Computed values

LDA + Kubo-Greenwood on PBEsol geometries run on ruthenium monoaluminide in No. 221, Al lattice sites left vacant at random, orientational average without atomic motion, starting from ferromagnetic order, defects on 6% of aluminum positions or 2.8 out of 100 sites in the crystal (remark: relaxed without spin) finished: residual electrical resistivity of the up-spin subband alone (initial moments taken as spin up) = 33 uOhm cm, residual electrical resistivity of the down-spin subband alone (initial moments taken as spin up) = 33 uOhm cm
r2SCAN + Kubo-Greenwood on PBEsol geometries run on Zr2Si in I4/mcm, randomly placed Zr vacancies, 6.2 per 100 lattice sites, or 9% of the Zr sites, begun with parallel moments, atoms at rest, averaged over directions (remark: from only one cell; not fully relaxed; this functional tends to overestimate metals' moments; relaxed without spin) finished: residual electrical resistivity of the up-spin subband alone (initial moments taken as spin up) = 330 uOhm cm, residual electrical resistivity of the down-spin subband alone (initial moments taken as spin up) = 280 uOhm cm